Simulation summary

[r2SCAN+rVV10 shifted to the HSE06 gap] RbSc2Cl6 (C2/m): RI at 589 nm (26° from the c axis) = 1.72, refractive index at 589 nm in a direction 24° from the a axis = 1.78, refractive index at 589 nm for light polarized along b = 2.21